Tl2AlH5 (P4/mmm, tetragonal) by DFT (LDA) -> Hill-averaged shear modulus G_H 13.95 GPa, E_VRH 36.36 GPa, second-order elastic constant C11 56.56 GPa, second-order elastic constant C12 1.52 GPa, second-order elastic constant C13 25.80 GPa
CsAgO2 (C2/c, monoclinic) by DFT-PBEsol -> Hill-averaged shear modulus G_H 9.52 GPa, E_VRH 25.47 GPa, ν_VRH 0.338, polycrystalline P-wave velocity 2.870 km/s, speed of sound (shear waves, polycrystal) 1.419 km/s
magnesium indium selenide (MgIn2Se4) (P-42m, tetragonal) by PET-OMAD-S (machine-learned potential) -> Hill-averaged shear modulus G_H 15.87 GPa, E_VRH 40.85 GPa, second-order elastic constant C11 47.52 GPa, second-order elastic constant C12 30.91 GPa, second-order elastic constant C13 23.56 GPa, second-order elastic constant C33 39.68 GPa
FeWB4 (Immm) by DFT-r2SCAN (remark: doubtful) -> Hill-averaged shear modulus G_H 152.5 GPa, E_VRH 383.9 GPa, ν_VRH 0.259, polycrystalline P-wave velocity 7.130 km/s, speed of sound (shear waves, polycrystal) 4.068 km/s, Θ_D (elastic) 659.6 K
KMgSb (P4/nmm, tetragonal) by PET-OMAD-S (machine-learned potential) -> Hill-averaged shear modulus G_H 14.50 GPa, E_VRH 35.96 GPa, second-order elastic constant C11 50.95 GPa, second-order elastic constant C12 9.32 GPa, second-order elastic constant C13 13.26 GPa, second-order elastic constant C33 35.37 GPa
ordered MgTe0.5Se0.5 (P4/nmm, tetragonal), SL with (m, n) = (2, 2) by PET-OMAD-S+D3(BJ) (machine-learned potential) -> Hill-averaged shear modulus G_H 37.83 GPa, E_VRH 93.32 GPa, ν_VRH 0.233, polycrystalline P-wave velocity 4.761 km/s, speed of sound (shear waves, polycrystal) 2.808 km/s, Θ_D (elastic) 330.2 K
YSbV2O8 (P2) by DFT-PBEsol -> Hill-averaged shear modulus G_H 19.91 GPa, E_VRH 52.86 GPa, ν_VRH 0.327, polycrystalline P-wave velocity 4.299 km/s, speed of sound (shear waves, polycrystal) 2.179 km/s
B1 rubidium iodide by PET-OMAD-S (machine-learned potential) -> Hill-averaged shear modulus G_H 4.97 GPa, E_VRH 12.95 GPa, second-order elastic constant C11 25.89 GPa, second-order elastic constant C12 3.56 GPa, second-order elastic constant C44 2.68 GPa, ν_VRH 0.304 [observed: shear modulus 5.02 GPa (rock salt, 300 K, Hill average of measured single-crystal constants, ultrasonic pulse), Young's modulus 13 GPa (polycrystal, 298 K), C11 25.85 GPa (rock salt, single crystal), C12 3.6 GPa (NaCl structure, single crystal, 4.2 K, adiabatic), C44 2.9 GPa (rock-salt, single crystal, 300 K), Poisson's ratio 0.303 (rock salt, 298 K, Hill average of measured single-crystal constants, ultrasonic pulse)]